Computed values

[PET-MAD-S 1.6 (machine-learned potential)] VTa2C2Si (I4mm): lowest ω_opt(Γ) (< 0 if imaginary) = 78.14 1/cm